Computed values

compound, system, method, remark, number of mobile carriers per dopant in the bands of the host
"MoS2 (2H polytype, P63/mmc) containing 7.7×10²⁰ Si atoms per cm³ on 2.08% of its S lattice sites", "layered bulk, periodic dopants (q = 0), undoped r2SCAN+rVV10 cell, w/o SOC", TASK on r2SCAN+rVV10 geometries, not checked against measurements; one dopant per cell can't show mixed charge states, 0.00
P6₃mc phase of AlN with 1.39% of its aluminum atoms replaced by silicon (6.7×10²⁰ cm⁻³), "periodic neutral dopants, r2SCAN lattice of the undoped material, dopant site symmetry m, SOC not included", LAK on r2SCAN geometries, "not checked against measurements; another form is close in energy, and other methods may prefer it; one dopant per cell can't show mixed charge states", 0.00
In2O3 (Ia-3) doped on O sites at an atomic ratio Se/(Se + O) = 4.17% (1.9×10²¹ cm⁻³), "periodic dopants in the neutral charge state, lattice vectors of the r2SCAN-relaxed undoped host, spin-orbit effects omitted", r2SCAN meta-GGA, not checked against measurements, 0.00
"As-substituted InSb (F-43m, 3.12% As occupancy on the Sb site, 4.5×10²⁰ cm⁻³)", "periodic impurity array (q = 0), undoped r2SCAN+rVV10 latt. params., w/o SOC", LAK on r2SCAN geometries, not checked against measurements, 0.00